Calculated properties

Within harmonic transition-state theory on RPBE//rev-vdW-DF2, the reaction CHCHC* → C2H2* + C* on Pt(111) is found to have a log₁₀ of the forward rate constant k$_{f}$ (s⁻¹) at 200 °C of 0.0, a log₁₀ of the forward rate constant k$_{f}$ (s⁻¹) at 300 °C of 2.3, a log₁₀ of the forward rate constant k$_{f}$ (s⁻¹) at 400 °C of 4.0 and a log10 of the backward rate constant in site⁻¹ s⁻¹ at 300 °C and unit coverages of 1.5. [Pd(C$_{3}$H$_{2}$O$_{4}$)(H$_{2}$O)$_{2}$](aq) (square planar, singlet, ligand bound by 2 carboxyl O; ligand, in any protonation state: malonate) was studied in B3LYP-D4/C-PCM with 12 explicit outer waters, where its Pd–O(ligand carboxyl) bond distance (mean) equals 1.986 Å, its average Pd–O distance to the coordinated water molecules equals 2.058 Å, its count of donated hydrogen bonds to outer-sphere water equals 4 and its total number of HBs accepted from the outer solvating waters equals 5. the gas-phase reaction Ni(C2H4)(CO)3 → Ni(CO)3 + C2H4 was studied in a collision-limit estimate on ωB97M(2)//PBE0-D3(BJ) (remark: not checked against measurements), where its log10 of the upper limit to the high-pressure-limit rate constant (s⁻¹) at 200 °C equals 5.2, its log10 of the upper limit to the high-pressure-limit rate constant (s⁻¹) at 300 °C equals 7.4 and its log10 of the upper limit to the high-pressure-limit rate constant (s⁻¹) at 400 °C equals 8.9. Within r2SCAN+rVV10, an adsorbed W monomer on Cu(100) stretched biaxially by 1.5% (remark: not checked against measurements; functionals disagree on its spin) is found to have an E$_{d}$ (hopping, easiest direction) of 0.702 eV and an activation energy for adatom exchange with a surface atom of 0.505 eV. Within RPBE//rev-vdW-DF2, COH on Al-terminated RuAl(100) (remark: the same calculation in rev-vdW-DF2 missed its lab check) is found to have an energy of formation from CH$_{4}$(g), H$_{2}$O(g) and H$_{2}$(g) of 3.22 eV. The etch step (*CH2)SiF2(CH3) + HF(g) + NH3(g) → *CH3 + NH3(g) + SiF3(CH3)(g) (HF breaking the last Si-C back bond, with NH3 as the proton's relay) on single-silanol-terminated (101) surface of α-cristobalite SiO$_{2}$ with a hydroxyl density of 4.9 nm⁻² (computational cell spanning 1.63 nm² in the surface plane) was studied in rev-vdW-DF2//r2SCAN+rVV10 (remark: not checked against measurements), where its E$_{rxn}$ (non-interacting products minus non-interacting reactants) equals -1.10 eV, its final-state energy relative to the separated reactants (products still adsorbed) equals -2.04 eV and its energy required to desorb both gaseous products equals 0.94 eV. Within PBE0-D3(BJ)//ωB97X-D3(BJ), gaseous SH (name: sulfanyl radical) (remark: this method's mean absolute error is over its lab check's limit) is found to have an adiabatic electron affinity (AEA) of 2.19 eV. Within r2SCAN+rVV10, polar orthorhombic (Pca21) HfO$_{2}$ with Sn on 25% of the cation sites (zero stress, single Hf$_{24}$Sn$_{8}$O$_{64}$ SQS, homogeneous polarization switching via the tetragonal phase) (remark: the tetragonal structure is distorted) is found to have a transition-state cell volume normalised by the number of cation sites of 33.74 Å^3 and a calculated E$_{g}$ (at the transition state) of 4.0 eV. an additional rhodium atom in the amorphous Ta$_{39}$Al$_{14}$N$_{47}$ matrix (starting positions at the largest voids, after relaxation, mean over sites) was studied in RPBE on r2SCAN geometries (remark: not checked against measurements; a learned potential made the glass), where its E$_{sol}$ vs. bulk Rh equals 0.71 eV. An H atom (neighbours Ga at 1.58 Å (which has 3 O); nearest O at 2.64 and 2.71 Å) at an O vacancy holding one H (charge -1; as H on metal; the missing O was bonded to 2 In and 2 Ga; nearest metals Ga at 2.1 Å, In at 2.4 Å, Ga at 2.4 Å, In at 2.8 Å and In at 3.2 Å) in a-InGaZnO$_{4}$ obtained at a quenching rate of 270 K ps⁻¹ was studied in LAK on r2SCAN geometries (remark: such values missed their lab check, which had only other elements; a learned potential made the glass; it may ionize in a larger cell; metals trap two of the electrons, and in HSE06 such forms are almost never as stable as charge +1; includes a lasting rearrangement of the glass), where its ²H quadrupolar coupling constant (C_Q) equals 0.072 MHz and its asymmetry η$_{Q}$ of the quadrupole coupling tensor equals 0.10. An ordered monolayer of the alcohol C4H10O (R-OH → RO* + H*, R = butyl, H* on a surface anion) on α-Al$_{2}$O$_{3}$ (surface orientation (0001), no adsorbates) (5.11 molecules per square nanometre, with 1 in the computational cell) was studied in optB88-vdW on rev-vdW-DF2 geometries (remark: this kind of calculation missed its lab check; such changes were mostly too negative), where its coating-induced vacuum level shift without band bending equals 1.32 eV. Within r2SCAN meta-GGA, strontium at the hafnium position adjacent to the hydrogen interstitial in monoclinic HfO$_{2}$ (spin state with total moment 1 μB for defect charge 0 and 0 μB for defect charge -1) (remark: one charge is never the lowest (negative U)) is found to have a mass-weighted displacement ΔQ between charge states 0 and -1 of 3.49 amu^½ Å and a maximum ionic displacement between the 0 and -1 charge states of 0.21 Å. Within r2SCAN+rVV10, the etch step (*Si)2(*SiH)SiH + H2O(g) → (*Si)(*SiH)SiH(OH) + *SiH (H2O breaking the Si-Si back bond) on silicon (100)-(2×1) with a single hydrogen on each dimer atom (simulation cell with a 1.18 nm² cross-section parallel to the surface) is found to have a ΔE$_{ZPE}$ for the barrier measured from the adsorbed state of -0.06 eV, a ZPE(TS) − ZPE(separated reactants) of -0.01 eV, a ΔZPE of adsorption before reaction of 0.05 eV and a ΔZPE of reaction (separated reactants → product) of 0.01 eV. Within rev-vdW-DF2//r2SCAN+rVV10, the reaction MoCl5 → MoCl4* + Cl* at a full inhibitor layer of butanethiol (bound by BuSH + OH* → C4H9S* + H2O; 3.1 per nm²) on a-Ta$_{2}$O$_{5}$ (4.7 OH/nm²) (cell footprint 1.27 nm²) (remark: not checked against measurements; an unconfirmed saddle; one patch of a glass that a learned potential made; other bonds change too; the slab has a lower form) is found to have an E$_{TS}$ relative to the separated reactants of -0.03 eV. Within r2SCAN+rVV10, one Al atom on a free-standing graphene membrane from which one C atom has been removed (at the site where it adsorbs) is found to have a Q$_{B}$(Al) of 2.22 e, a local magnetic moment on the Al atom from Hirshfeld partitioning of 0.00 μB, a net spin magnetization of 0 μB and a distance of closest approach between Al and C atoms of 1.84 Å. A Zn atom (bonded to 4 O; 2.89 Å from the defect) at an O vacancy (charge +2; the missing O was bonded to 1 In and 3 Zn; nearest metals Zn at 1.8 Å, Zn at 2.4 Å, Zn at 2.5 Å, Zn at 2.9 Å and In at 3.2 Å) in amorphous oxide with a metal composition of In:Ga:Zn = 5:1:6 was studied in r2SCAN meta-GGA (remark: such values missed their lab check; a learned potential made the glass), where its C_Q(⁶⁷Zn) equals -8.6 MHz and its asymmetry η$_{Q}$ of the quadrupole coupling tensor equals 0.29. The removal of one surface atom as Mo(g) on F-covered Mo(110) at a coverage of 10.7 F atoms/nm², starting from the clean surface (simulation cell with a 0.84 nm² cross-section parallel to the surface) was studied in RPBE//r2SCAN+rVV10 (remark: not checked against measurements; an upper bound), where its removal energy at the easiest site found, with any ligands taken from the surface equals 5.99 eV. Within r2SCAN-D4//ωB97X-D3(BJ), the gas-phase dissociative electron attachment e⁻ + B(OiPr) → B + OiPr⁻ (remark: not checked against measurements) is found to have a thermodynamic threshold energy at 0 K of 4.47 eV. Within r2SCAN meta-GGA, a Zn atom (bonded to 4 O; 2.18 Å from the defect) at interstitial H (charge -1; as a hydroxyl; nearest metals Zn at 2.2 Å, In at 2.6 Å, Zn at 2.9 Å, In at 3.1 Å and In at 3.1 Å) in non-crystalline In-Zn oxide of metal composition In:Zn = 2:1 (remark: such values missed their lab check; a learned potential made the glass; the structure isn't a minimum in HSE06; it may ionize in a larger cell; metals trap two of the electrons, and in HSE06 such forms are almost never as stable as charge +1; includes a lasting rearrangement of the glass) is found to have a C_Q(⁶⁷Zn) of 31.1 MHz and an asymmetry η$_{Q}$ of the quadrupole coupling tensor of 0.54. the reaction CH2C* → CHC* + H* on Si-terminated IrSi(011) (axes b < a < c) was studied in r2SCAN+rVV10//rev-vdW-DF2 (remark: not checked against measurements), where its Δ$_{r}$E for separately adsorbed species equals 0.00 eV. Within r2SCAN-D4//ωB97X-D3(BJ), MnI⁺ formation from gas-phase MnI$_{2}$ (e⁻ + MnI$_{2}$ → MnI⁺ + I + 2e⁻) (remark: not checked against measurements; includes a large, rough spin-orbit shift) is found to have a thermodynamic threshold energy at 0 K of 10.85 eV. Within r2SCAN-D4/SMD//B3LYP-D4 with 12 explicit outer waters, the aqueous equilibrium [Sn(HO2)(OH)3(H2O)2] + H2O2 ⇌ [Sn(HO2)2(OH)2(H2O)2] + H2O (ligand, in any protonation state: peroxide) (remark: not checked against measurements, and ωB97M-V/SMD's mean absolute error on binding constants is 1.8 log units) is found to have a log_10 K (25 °C) of -1.8. Within harmonic transition-state theory on RPBE//rev-vdW-DF2, the reaction Ir(CH2CHCH2)(CO)2* → Ir(CH2CHCH2)(CO)* + CO* on Al/Ir-terminated IrAl(110) is found to have a log₁₀ of the forward rate constant k$_{f}$ (s⁻¹) at 200 °C of 10.6, a log₁₀ of the forward rate constant k$_{f}$ (s⁻¹) at 300 °C of 11.0, a log₁₀ of the forward rate constant k$_{f}$ (s⁻¹) at 400 °C of 11.3 and a log10 of the backward rate constant in site⁻¹ s⁻¹ at 300 °C and unit coverages of 5.1. Within scalar-relativistic MP2, an isolated system of one neutral molybdenum atom and one neutral technetium atom (zero of energy at infinitely separated atoms, lowest electronic state obtained) (remark: not checked against measurements; less sure, as one determinant describes the pair poorly; far from CCSD(T), as second order isn't enough) is found to have a two-body interaction energy at 1.6 Å separation of -4.285 eV and a two-body interaction energy at 1.8 Å separation of -10.69 eV. Within r2SCAN-D4//ωB97X-D3(BJ), the gas-phase dissociation Pt(MeCp)Me → Pt(MeCp) + CH3 (remark: not checked against measurements; a ground state's spin is unsure) is found to have a bond strength (BDE, 0 K) of 2.64 eV. NH$_{2}$* -> NH* + H* on PtSi(011) with Si termination, in the b < a < c setting was studied in harmonic transition-state theory on rev-vdW-DF2 (remark: this method missed its lab check on barriers; the surface itself rearranges), where its log10 of the backward rate constant in site⁻¹ s⁻¹ at 300 °C and unit coverages equals 4.1. An O atom (bonded to 3 In at 2.05 to 2.08 Å) in non-crystalline In-Ga oxide of metal composition In:Ga = 3:1 (quenched, defect-free, sample ID 3) was studied in r2SCAN with semicore states (remark: such values missed their lab check; a learned potential made the glass), where its ¹⁷O quadrupolar coupling constant C_Q equals 5.15 MHz. Within ωB97X-V, an intermediate of the gas-phase ligand exchange Mo(N(CH3)2)4 + BH3 → MoH(N(CH3)2)3 + BH2N(CH3)2 (2S+1 = 1, both reactant-side and product-side bonds present) is found to have a Mo–N separation for the bond that undergoes scission in the reaction of 2.10 Å, a Mayer bond order of the Mo–N bond broken in the reaction of 0.57, a B–H separation for the bond that undergoes scission in the reaction of 1.27 Å, a Mayer bond order of the B–H bond broken in the reaction of 0.67, a r(Mo–H) for the bond made in the reaction of 1.96 Å and a bond order (Mayer) of the Mo–H bond formed on going from reactants to products of 0.29. Within r2SCAN ΔSCF, a Zn atom (neighbours O at 2.01, 2.09 and 2.13 Å; H at 1.76 and 1.85 Å; nearest metal Zn at 2.88 Å; 1.74 Å from the defect) at an O vacancy holding two H (charge 0; as two H on metals; the missing O was bonded to 4 In and 1 Zn; nearest metals Zn at 1.7 Å, In at 2.4 Å, In at 2.6 Å, In at 2.7 Å and In at 2.7 Å) in non-crystalline In-Zn oxide of metal composition In:Zn = 5:1 (remark: not checked against measurements; a learned potential made the glass) is found to have a core-electron binding energy shift ΔCEBE of Zn 2p from the Zn mean in the defect-free film of 0.35 eV. Within r2SCAN-D4//ωB97X-D3(BJ), dissociative electron attachment to gas-phase MoCl$_{4}$Br yielding Br⁻ and MoCl$_{4}$ (remark: not checked against measurements) is found to have a thermodynamic threshold energy at 0 K of -1.82 eV. columnar-ordered Y-substituted wurtzite AlN (Y on 25% of cation sites, filled columns parallel to the c axis) (fully relaxed Al$_{36}$Y$_{12}$N$_{48}$ supercell, single-domain) was studied in r2SCAN meta-GGA (remark: the same calculation in r2SCAN+rVV10 missed its lab check), where its piezoelectric charge coefficient (d33) equals 9.1 pm/V, its piezoelectric charge coefficient (d31) equals -3.9 pm/V, its piezoelectric charge coefficient (d15) equals -4.6 pm/V and its film piezoelectric modulus d33,f under substrate clamping, along c equals 6.21 pm/V. tetragonal calcium palladium silicide (CaPd$_{2}$Si$_{2}$) (I4/mmm) (r2SCAN-relaxed structure) was studied in r2SCAN meta-GGA, where its G/A (ballistic) across (001) equals 0.619 ×10¹⁵ S/m², its G/A (ballistic) across (100) equals 0.680 ×10¹⁵ S/m², its G/A (ballistic) across (110) equals 0.665 ×10¹⁵ S/m², its G/A (ballistic) across (101) equals 0.682 ×10¹⁵ S/m² and its G/A (ballistic) across (111) equals 0.678 ×10¹⁵ S/m².